Simulation summary

bare Mo(110), band of the skeletal bend at Si bonded to three C and three Mo (mixed with the Mo-C stretch of CH3 bonded to Mo and Si; symmetric Mo-Si stretch of Si bonded to three C and three Mo; one mode per cell) at the reacting site after the step SiMe3(NMe2) → SiMe3* + NMe2*, 1.1 nm² cell
functional: r2SCAN+rVV10
remark: the product may have lower forms
contribution of the assigned motion to the band: 32 %

monolayer MoS₂ containing O_S substitutional defects at 8.6 nm⁻², recoil ejection of MoO from the surface, 18.8 eV recoil along the outward surface normal applied to MoO as a unit, bridging ligands included, 3 Mo-S, 2 Mo-O and 2 O-Mo surface bonds, Mo 1.63 Å beneath the topmost atom, 1.40 nm² supercell, T = 0 K, single MD trajectory
functional: r2SCAN molecular dynamics
max. MoO restoring force: 8.67 eV/Å
distance risen by the MoO when the restoring force peaks: 0.520 Å
polar angle of the MoO flight direction upon escape from the surface: 27 degrees
parallel kinetic energy E∥ of MoO on clearing the surface: 0.50 eV
kinetic part of the MoO rovibrational energy at escape: 1.18 eV
E_kin of the slab at the instant the ejected MoO clears the surface: 2.91 eV